DFT results

Q: What does DFT-r2SCAN give for Ba2N2F (C2/c)?
A: The formation energy is -1.71 eV per atom.

Q: What does BEEF-vdW give for TiCo6Sn6 (P6/mmm) (remark: doubtful: it includes the strain energy of another functional's geometry)?
A: The formation energy is -0.01 eV per atom.

Task: estimate the DFT-HSE06 result for LaSeO3F (P-1).
Answer: formation energy -2.47 eV per atom

Task: estimate the MACE-MPA-0 (machine-learned potential) result for AgIn4Bi (Pm).
Answer: formation energy 0.03 eV per atom

Task: estimate the DFT (LDA) result for Co4NiAg3 (Cmmm).
Answer: formation energy 0.43 eV per atom

Task: estimate the DFT-HSE06 result for Mn4FeNi5 (P4/mmm) (remark: doubtful: it includes the strain energy of another functional's geometry).
Answer: formation energy -0.33 eV per atom

Q: What does PET-MAD-S 1.6 (machine-learned potential) give for SrLaIn (P63/mmc)?
A: The formation energy is -0.48 eV per atom.

Q: What does DFT-HSE06 give for Zn6S2TeSe3 (P1)?
A: The formation energy is -0.83 eV per atom.

Task: estimate the DFT-PBEsol result for Sr2ScCuO6 (Fm-3m).
Answer: formation energy -2.17 eV per atom

Q: What does DFT-r2SCAN give for BaTiPt (P4/nmm)?
A: The formation energy is -0.66 eV per atom.

Q: What does DFT-HSE06 give for Ti2PdGe2 (P4/mbm)?
A: The formation energy is -0.69 eV per atom.

Task: estimate the TPSS result for Ag3Al2GaS6 (P31m).
Answer: formation energy -0.60 eV per atom